Computed values

Task: estimate the DFT (r2SCAN) result for CsAu(NH3) (C2/c).
Answer: bulk modulus 14 GPa

Task: estimate the DFT (r2SCAN) result for Cu3Zn (I4/mmm).
Answer: unscreened plasma energy of free electrons 9.50 eV, least unscreened plasma energy over polarisations 9.39 eV, lowest plasmon 10.53 eV, plasmonic quality −ε1/ε2 at 633 nm 6.3, sunlight absorbed by an opaque piece 16 % and daylight through a 10 nm film 53 %